pyrochlore Y$_{2}$Ge$_{2}$O$_{7}$
functional: HSE
net moment: 0.00 μB per atom